DFT (LDA) gives orthorhombic Ir2AgRu4 (Imm2) (in the Ni2AgRu4 lattice) a D(E) averaged from about 0.2 eV below to about 0.2 eV above EF of 0.879 states/eV per atom. rev-vdW-DF2 gives orthorhombic InCl3 (Immm) (external pressure of 2 GPa) a cell volume per atom of 23.8 Å^3/atom. PET-OMat-S (machine-learned potential) gives Co2Ni9As (P4/mmm) a cell volume per atom of 11.1 Å^3/atom. DFT (r2SCAN) gives K2MnGeF6 (R-3) (+2% biaxial strain in the (0001) plane, other dimensions held) a net spin moment of 0.50 Bohr magnetons per atom. hybrid DFT (HSE06) predicts that orthorhombic Hf3Zr2TiAg6 (Cmm2) has a computed bandgap energy of 0.00 eV. vdW-DF3-opt2 gives monoclinic CsLiCdSe2 (Cm) (remark: doubtful: it includes the strain energy of another functional's geometry) an enthalpy of formation of -1.07 eV/atom. hybrid DFT (HSE06) gives tetragonal NaBeSb (P4/nmm) a mass density of 4.003 g/cc, a mean NN distance of 2.752 Å, a unit-cell edge length a of 4.185 Å, a lattice parameter c of 7.281 Å and an average distance from the Sb site to its 4 nearest neighbors of 2.554 Å. As measured, NaBeSb (Ni2In type, P63/mmc) has a density of 3.71 g/cm³ (directly measured density). hybrid DFT (HSE06) predicts that trigonal Sn4S7Te (P3m1) (in the W4S7Te lattice) (remark: doubtful: the cells may differ in a second way, such as a distortion that only some of them made, so their differences needn't come from the stated change) has a computed bandgap energy of 0.00 eV.